First-principles data

DD-r2SCAN gives Sr on Hf's site in HfO2 in Pca21 (in its lowest form at each charge) (remark: not checked against measurements) a lowest eigenvalue of the elastic dipole tensor in charge state 0 (positive for lattice expansion) of 16.8 eV, an intermediate eigenvalue of the elastic dipole tensor in charge state 0 (positive for lattice expansion) of 19.1 eV and a largest eigenvalue of the defect force-dipole tensor at charge 0 (positive when the defect expands the lattice) of 26.5 eV.

CCSD(T)//PBE0-D3(BJ) gives the gas-phase reaction Ru(CO)4(CNMe) → Ru(CO)3(CNMe) + CO (CNMe: methyl isocyanide) a bond dissociation enthalpy (BDE) at 298 K of 123.4 kJ mol⁻¹.

HSE06 on r2SCAN geometries predicts that an O atom (bonded to 3 In and 1 Zn; 3.38 Å from the defect) at an O vacancy holding two H (charge 0; as two H on metals; the missing O was bonded to 4 In; nearest metals In at 2.2 Å, In at 2.2 Å, In at 2.2 Å, In at 2.3 Å and In at 3.7 Å) in amorphous In-Ga-Zn oxide (In:Ga:Zn = 4:1:1) (remark: such values missed their lab check; a learned potential made the glass; includes a lasting rearrangement of the glass) has a nuclear quadrupole coupling constant C_Q of ¹⁷O of 2.56 MHz.

DFT (PBEsol) gives HfO2, antipolar o-phase (Pbca), Sn on 3.12% of cation sites, 1.56% of O sites vacant and uncompensated (fully relaxed, single Hf31SnO63 SQS) (remark: not checked against measurements) a total energy relative to the ferroelectric orthorhombic phase (Pca21) of -11.7 meV per formula unit.

transition-state theory on r2SCAN+rVV10 predicts that H2 adsorbed on a full inhibitor layer of acetylacetone (enol) (bound by Hacac + OH* → C5H7O2* + H2O; 2.0 per nm²) on amorphous TiO2 with 4.1 OH/nm² (A = 1.46 nm² per cell) (remark: this method missed its lab check on layers' densities and losses; one patch of a glass that a learned potential made) has an activation energy of non-dissociative desorption at 250 °C (Arrhenius) of 0.04 eV, a base-10 logarithm of the Arrhenius A factor for non-dissociative desorption in s⁻¹ at 250 °C of 13.3, a log10(k_des/s⁻¹) for molecular desorption at 150 °C of 12.9, a log10(k_des/s⁻¹) for molecular desorption at 250 °C of 13.0, a log10(k_des/s⁻¹) for molecular desorption at 350 °C of 13.0 and a log10(k_des/s⁻¹) for molecular desorption at 450 °C of 13.1.

transition-state theory on r2SCAN+rVV10 gives bis(ethylcyclopentadienyl)ruthenium adsorbed on a full inhibitor layer of butanethiol (bound by BuSH + OH* → C4H9S* + H2O; 5.6 per nm²) on Cu2O(100) with a bridging OH density of 5.6 nm⁻², as a model of the native oxide on Cu (10 Pa gas pressure, 1.43 nm² cell) (remark: not checked against measurements; crowded by its periodic images; with estimated vibrations) a log10 θeq of the intact molecule at 250 °C, neglecting reactions of -10.1.

HSE06 hybrid DFT predicts that LaNi5P3 in #63 (relaxed using the r2SCAN functional, a the shortest axis and b the longest) has a Sharvin conductance per unit area through the (001) plane of 0.359 ×10¹⁵ S/m², a Sharvin conductance per unit area through the (100) plane of 0.459 ×10¹⁵ S/m², a Sharvin conductance per unit area through the (010) plane of 0.378 ×10¹⁵ S/m², a Sharvin conductance per unit area through the (110) plane of 0.456 ×10¹⁵ S/m², a Sharvin conductance per unit area through the (101) plane of 0.461 ×10¹⁵ S/m² and a Sharvin conductance per unit area through the (011) plane of 0.393 ×10¹⁵ S/m².

RPBE//rev-vdW-DF2 gives CH3C(CH3)O adsorbed on Rh(111) (remark: the same calculation in rev-vdW-DF2 missed its lab check) an Ead (negative = bound) of 0.37 eV and a ΔEf (vs. CH4(g), H2O(g), H2(g)) of 3.55 eV.